First-principles data

| Formula | Case | Theory | Remark | Lowest of the three N vibrational frequencies with host atoms fixed [cm^-1] | Intermediate of the three vibrational eigenfrequencies of the N atom in a static host [cm^-1] | Nitrogen vibrational wavenumber in the fixed host (highest of three modes) [cm^-1] |
|---|---|---|---|---|---|---|
| one nitrogen atom introduced into the amorphous Ir45Ta55 structure | one supercell, lowest-energy site, neighbors Ta 2.16, Ta 2.16, Ta 2.18, Ta 2.20, Ta 2.21, Ta 2.22 Å | r²SCAN | a learned potential made the glass | 490 | 498 | 583 |